DFT results

Task: estimate the HSE06 + SOC result for holes in Ca3(BO3)P (P63/mmc).
Answer: Seebeck coefficient at 900 K (doping 1e+18 per cm³) 862 μV/K, Seebeck coefficient at 900 K (doping 1e+19 per cm³) 664 μV/K, Seebeck coefficient at 900 K (doping 1e+20 per cm³) 465 μV/K and Seebeck coefficient at 900 K (doping 1e+21 per cm³) 266 μV/K

Task: estimate the r²SCAN + SOC result for CoNi4Cu5 (C2/m).
Answer: magnetic anisotropy constant 0.21 MJ/m³, magnetic anisotropy energy 0.14 meV per magnetic atom, magnetic anisotropy field 1.3 T, magnetic hardness parameter 1.27 and bound on the energy product 32 kJ/m³

Task: estimate the r²SCAN+U result for Cu3TiO4 (C2/m).
Answer: electron density of states mass 10 m_e, effective density of conduction states at 300 K 7.9e+20 per cm³, distance to the next conduction band of its spin 0.80 eV, hole mass 4.8 m_e, hole density of states mass 12 m_e and effective density of valence states at 300 K 1e+21 per cm³

Task: estimate the r²SCAN result for Y2MgHf (P4/mmm).
Answer: field gradient Vzz (Hf) 14.6 ×10²¹ V/m², field gradient's asymmetry (Hf) 0.00, quadrupole coupling size (Hf) 1190 MHz and highest NQR line (Hf) 255 MHz

Task: estimate the r²SCAN+U result for cubic Y₃Al₃Cr₂O₁₂ (Ia3̄d, #230) (at 600 K).
Answer: lattice thermal conductivity 5.2 W/(m K), lattice thermal conductivity in 100 nm grains 3.6 W/(m K) and lattice thermal diffusivity 1.5 mm²/s

Q: What does r²SCAN + SOC give for trigonal MnRhAs₂ (P3̄m1, #164)?
A: The orbital moments (spins along c, Mn) is 0.012 μB, the orbital moments (spins along c, Rh) is 0.014 μB, the orbital moments (spins along c, As) is 0.006 μB, the orbital moments (spins along [120], Mn) is 0.022 μB, the orbital moments (spins along [120], Rh) is 0.022 μB and the orbital moments (spins along [120], As) is 0.005 μB.

Task: estimate the r²SCAN + SOC result for monoclinic FePd₂Cu₂ (C2/m, #12).
Answer: magnetic anisotropy constant 0.018 MJ/m³

Q: What does r²SCAN give for the 193Ir Mössbauer spectrum of VRhIr2 (Cmcm)?
A: The quadrupole splitting (Ir) is 1.33 mm/s, the field gradient Vzz (Ir) is 7.45 ×10²¹ V/m² and the field gradient's asymmetry (Ir) is 1.

Q: What does r²SCAN give for monoclinic Ag₂NiMn₂S₆ (C2/m, #12)?
A: The Neel temperature is 147 K, the mean field temperature is 267 K, the Curie Weiss temperature is -29 K, the fastest magnon speed is 13 km/s and the slowest magnon speed is 3.2 km/s.

Q: What does r²SCAN give for orthorhombic potassium superoxide (Immm, #71)?
A: The mean Bader charge (K) is 0.88 e and the mean Bader charge (O) is -0.44 e.

Q: What does r²SCAN+rVV10 give for monoclinic Ag₂ZnSnTeS₃ (Cm, #8)?
A: The rms displacement at 298 K (Ag, a) is 0.186 Å, the rms displacement at 298 K (Ag, b) is 0.202 Å, the rms displacement at 298 K (Ag, c) is 0.161 Å, the rms displacement at 298 K (Zn, a) is 0.132 Å, the rms displacement at 298 K (Zn, b) is 0.127 Å and the rms displacement at 298 K (Zn, c) is 0.137 Å.

Q: What does r²SCAN+rVV10 shifted to the HSE06 gap give for monoclinic CsRb₂ZrCl₈ (P2/m, #10)?
A: The refractive index at 589 nm is 1.63.

Task: estimate the r²SCAN result for orthorhombic ScTiIr (Pnma, #62).
Answer: field gradient Vzz (Ir) 28.8 ×10²¹ V/m², field gradient's asymmetry (Ir) 0.36, quadrupole coupling size (Ir) 569 MHz and highest NQR line (Ir) 290 MHz

Task: estimate the r²SCAN result for tetragonal BaIr₂GaSi (P4/nmm, #129).
Answer: field gradient Vzz (Ba) -0.22 ×10²¹ V/m², quadrupole coupling size (Ba) 1.23 MHz and highest NQR line (Ba) 0.617 MHz

Task: estimate the r²SCAN+U result for cubic EuZn (Pm3̄m, #221).
Answer: Curie Weiss temperature -64 K
Measurements on it find a Curie-Weiss temperature of 14 K (CsCl type).

Q: What does r²SCAN + SOC give for tetragonal NiPd₅As (P4/mmm, #123)?
A: The magnetic anisotropy constant is 0.071 MJ/m³ and the magnetic anisotropy energy is 0.047 meV per magnetic atom.